formula  system  method  remark  result
rutile germanium oxide  substitutional Co on the Ge site, charge 0, spin 1/2, about D2h symmetry, nucleus: O with 3 Ge at 1.87 to 1.94 Å, 4.3 Å from the atom with the most spin, mean of 2 alike  r2SCAN on HSE06 geometries  -  ¹⁷O quadrupole coupling constant 8.07 MHz; N↑ − N↓ in the atom's Voronoi cell -0.002 electrons
chromium at the coincidence-lattice interface of rhodium (111) with the (0001) face of β-phase Si3N4  areal solute density 1/1.56 nm⁻², commensurate 25:3 surface cells, θ = 30°, ε(Si3N4) = 2%, 2%  r2SCAN  not checked against measurements; an idealized interface, with no sites tried inside the Si3N4; the host has moments that may be an artifact; the fracture surfaces are metastable; includes a transfer of charge that parted faces wouldn't have  E_seg,FS (solute, bulk Rh substitutional site to Si3N4 fracture surface, negative if bound) 0.32 eV